Calculations on the point defect Zr_i in strontium hexafluorozirconate in No. 67 with r2SCAN with HSE06 band edges (remark: further charges may be stable) yield a number of unpaired electrons (q = +4) of 0.00, a number of unpaired electrons (q = +3) of 1, a number of unpaired electrons (q = +2) of 0.00, a number of unpaired electrons (q = +1) of 1 and a number of unpaired electrons (q = 0) of 2.
With r2SCAN+rVV10 with HSE06 band edges, we obtain for Ni on Mg's site in AgMg2InSe4 in Cm (site 2a at 0.23 0 0.58) (remark: further charges may be stable) a number of unpaired electrons (q = 0) of 2.
Calculations on the point defect O_i in tungstia in No. 14 with r2SCAN with HSE06 band edges yield a number of unpaired electrons (q = +2) of 0.00, a number of unpaired electrons (q = +1) of 1, a number of unpaired electrons (q = 0) of 0.00 and a number of unpaired electrons (q = -2) of 0.00.
With r2SCAN with HSE06 band edges, we obtain for Sr on Si's site in diamond cubic Si in Fd-3m a number of unpaired electrons (q = +1) of 1, a number of unpaired electrons (q = 0) of 0.00 and a number of unpaired electrons (q = -1) of 1.
With r2SCAN with HSE06 band edges, we obtain for the point defect C_O in strontium tungsten oxide in No. 125 a number of unpaired electrons (q = +4) of 0.00, a number of unpaired electrons (q = +3) of 1, a number of unpaired electrons (q = +2) of 0.00, a number of unpaired electrons (q = +1) of 1, a number of unpaired electrons (q = 0) of 0.00 and a number of unpaired electrons (q = -1) of 1.
With r2SCAN with HSE06 band edges, we obtain for the point defect V_Be in ordered BeTe0.5Se0.5 in No. 122 (remark: further charges may be stable) a number of unpaired electrons (q = -1) of 1 and a number of unpaired electrons (q = -2) of 0.00.
With r2SCAN with HSE06 band edges, we obtain for O vacancy in perovskite YGaO3 in Pnma (site 8d at 0.2 0.55 0.7) (remark: further charges may be stable) a number of unpaired electrons (q = +2) of 0.00, a number of unpaired electrons (q = +1) of 1, a number of unpaired electrons (q = 0) of 0.00 and a number of unpaired electrons (q = -2) of 0.00.
With r2SCAN with HSE06 band edges, we obtain for the point defect V_As in skutterudite cobalt triarsenide in No. 204 (remark: further charges may be stable) a number of unpaired electrons (q = -1) of 2.
With r2SCAN+rVV10 with HSE06 band edges, we obtain for the point defect Zr_Sc in InScS3 in No. 36 a number of unpaired electrons (q = +1) of 0.00, a number of unpaired electrons (q = 0) of 1 and a number of unpaired electrons (q = -1) of 0.00.
Calculations on Mg on La's site in La2GaN3 in C2/c (site 8f at 0.24 0.21 0.85) with r2SCAN with HSE06 band edges yield a number of unpaired electrons (q = +2) of 1, a number of unpaired electrons (q = +1) of 0.00 and a number of unpaired electrons (q = -1) of 0.00.
With r2SCAN with HSE06 band edges, we obtain for the point defect Cu_Hf in HfCu2Se3 in No. 12 (remark: further charges may be stable) a number of unpaired electrons (q = -2) of 1.
Calculations on S on O's site in ε-Bi2O3 in Pccn (site 8e at 0.13 0.06 0.83) with r2SCAN with HSE06 band edges yield a number of unpaired electrons (q = +3) of 1, a number of unpaired electrons (q = +2) of 0.00, a number of unpaired electrons (q = 0) of 0.00 and a number of unpaired electrons (q = -2) of 0.00.